First-principles data

We ran hybrid DFT (HSE06) on the (Fᵢ + Al_Ga) complex in hexagonal GaN (charge 0, spin 1/2, about Cs symmetry, nucleus: F with 1 Al at 1.72 Å, part of the defect, 2.1 Å from the atom with the most spin) (remark: this charge is never the stable one) and found that its net spin on the atom (in its Voronoi cell) is 0.077 electrons, its net s spin on the atom (in its PAW sphere) is 0.004 electrons and its net p spin on the atom (in its PAW sphere) is 0.067 electrons.
We ran PBEsol ΔSCF on r²SCAN+rVV10 geometries on a C atom (bonded to 3 H and N; one of 9 alike) of intact adsorbed Ta(NMe2)5 on clean Rh(111) surface (surface coverage 1.01 nm⁻²) (remark: not checked against measurements; at best metastable, as a reacted form is lower; the hole is probably overscreened in this small cell; a charge-transfer final state, so the main line may lie higher) and found that its core-level C 1s binding-energy shift (relative to C bonded to 3 H and N in gaseous Ta(NMe2)5, after adding the adsorbate-free surface's work function) is 0.27 eV.